Simulation summary

formula & space group & system & functional & result \\
\hline
RbKMn$_2$Cl$_6$ & Cmmm & - & BLYP & E$_f$ -1.8 eV per atom \\
BeZn3S2Se2 & R3m & (11-20) surface, 3.8 Å film & DFT (PBEsol) & surface formation energy 0.4 J/m2 \\